Simulation summary

According to transition-state theory on HSE06-D3(BJ)//r2SCAN+rVV10, the reaction C5H10F3OSi* + H* → C5H11F3OSi at a full inhibitor layer of (dimethylamino)dimethyl(3,3,3-trifluoropropyl)silane (bound by SiMe2(C2H4CF3)(NMe2) + H* → SiC5H10F3* + C2H7N; 1.7 per nm²) on amorphous HfO₂ with 6.7×10¹⁴ OH/cm² (surface cell area 1.19 nm²) (remark: r2SCAN+rVV10 missed its lab check on layers' densities and losses; one patch of a glass that a learned potential made) has an Arrhenius activation energy for the forward reaction (250 °C) of 0.69 eV, a log10 of the forward rate coefficient in s⁻¹ at 250 °C of 6.1, an Ea,des of the gaseous product at 250 °C (Arrhenius) of 1.51 eV and a base-10 logarithm of the product desorption rate constant in s⁻¹ at 250 °C of 4.9.

At the transition-state theory on rev-vdW-DF2//r2SCAN+rVV10 level, the reaction C6H18NSi2* → CH3* + C5H15NSi2* at a full inhibitor layer of hexamethyldisilazane (bound by SiMe3(NHSiMe3) → Si2C6H18N* + ½ H2; 1.7 per nm²) on pristine TiN(100) (surface cell area 1.78 nm²) (remark: r2SCAN+rVV10 missed its lab check on layers' densities and losses; an unconfirmed saddle; the saddle may be that of another motion; with estimated vibrations) shows an Arrhenius activation energy for the forward reaction (250 °C) of 1.60 eV, a log10 of the forward rate coefficient in s⁻¹ at 250 °C of -2.0 and a log10 of the forward rate per site in s⁻¹ at 250 °C, ignoring the reverse reaction of -2.0.

At the transition-state theory on optB88-vdW//r2SCAN+rVV10 level, the reaction C2H5S* → C2H5* + S* at a full inhibitor layer of diethyl disulfide (bound by Et2S2 → 2 C2H5S*; 2.7 per nm²) on Cu (111), bare (surface cell area 1.48 nm²) (remark: r2SCAN+rVV10 missed its lab check on layers' densities and losses; with estimated vibrations) shows an Arrhenius activation energy for the forward reaction (250 °C) of 1.14 eV, a log10 of the forward rate coefficient in s⁻¹ at 250 °C of 2.1 and a log10 of the forward rate per site in s⁻¹ at 250 °C, ignoring the reverse reaction of 2.1.

At the transition-state theory on rev-vdW-DF2//r2SCAN+rVV10 level, the reaction C8H17S* → C8H17* + S* at a full inhibitor layer of 1-octanethiol (bound by OctSH → C8H17S* + ½ H2; 5.7 per nm²) on Ru (0001), bare (surface cell area 1.57 nm²) (remark: r2SCAN+rVV10 missed its lab check on layers' densities and losses; with estimated vibrations) shows an Arrhenius activation energy for the forward reaction (250 °C) of 0.66 eV, a log10 of the forward rate coefficient in s⁻¹ at 250 °C of 6.9 and a log10 of the forward rate per site in s⁻¹ at 250 °C, ignoring the reverse reaction of 6.9.

At the transition-state theory on rev-vdW-DF2//r2SCAN+rVV10 level, the reaction C4H12NOSi* + H* → C4H13NOSi at a full inhibitor layer of bis(dimethylamino)dimethylsilane (bound by SiMe2(NMe2)2 + H* → SiC4H12N* + C2H7N; 2.0 per nm²) on amorphous MoO3 with 4.1 OH per nm² (a model of molybdenum's native oxide) (1.46 nm² cell) (remark: r2SCAN+rVV10 missed its lab check on layers' densities and losses; one patch of a glass that a learned potential made) shows an Arrhenius activation energy for the forward reaction (250 °C) of 1.50 eV and a log10 of the forward rate coefficient in s⁻¹ at 250 °C of -1.2.

At the transition-state theory on optB88-vdW//r2SCAN+rVV10 level, the reaction C3H4F3S* → C3H4F3* + S* at a full inhibitor layer of CF3C2H4SH (bound by CF3C2H4SH → C3H4SF3* + ½ H2; 5.9 per nm²) on bare Mo(110) (1.54 nm² cell) (remark: r2SCAN+rVV10 missed its lab check on layers' densities and losses; the top and products are at different molecules of the layer; with estimated vibrations) shows an Arrhenius activation energy for the forward reaction (250 °C) of 0.54 eV, a log10 of the forward rate coefficient in s⁻¹ at 250 °C of 8.3 and a log10 of the forward rate per site in s⁻¹ at 250 °C, ignoring the reverse reaction of 8.3.